H adatom on Ru(0001) precovered with 5.0 H atoms per nm², simulation cell of 1.59 nm² in the surface plane by optB88-vdW//rev-vdW-DF2 (remark: the same calculation in rev-vdW-DF2 missed its lab check on clean surfaces) => formation energy (against H2(g)) -0.53 eV
adsorbed SiI on Mo(321) by optB88-vdW//rev-vdW-DF2 (remark: the same calculation in rev-vdW-DF2 missed its lab check) => formation energy (against SiH4(g), HI(g) and H2(g)) -2.14 eV
adsorbed BOC(CH3)(CHC(CH3)(O)) on Rh(111) by rev-vdW-DF2 (remark: this method missed its lab check) => formation energy (against BH3(g), H2O(g), CH4(g) and H2(g)) 1.81 eV
interstitial H in amorphous InGaZnO4 of low density (5.24 g/cm³), mean over sites, Fermi level at the conduction band minimum, against ½H2 by r2SCAN meta-GGA (remark: a learned potential made the glass; not checked against measurements; some of its traps are shallow in r2SCAN, and may ionise in a larger cell) => formation energy (charge -1) 0.41 eV
one N atom replacing one O atom in amorphous In-Ga oxide (In:Ga atomic ratio 1:1), threefold O site in the pristine host with Ga at 1.81 Å and In at 2.05 and 2.21 Å, E_F = E_C, ½N2 and ½O2 as references by r2SCAN meta-GGA (remark: a learned potential made the glass; not checked against measurements, and a related check on crystals missed; a single hole may be bound too weakly; one site in one model) => formation energy (charge 0) 4.78 eV
Ir(C2H4)Cp adsorbed on Ir(211) by RPBE//rev-vdW-DF2 (remark: the same calculation in rev-vdW-DF2 missed its lab check) => formation energy (against Ir(s), CH4(g) and H2(g)) 7.56 eV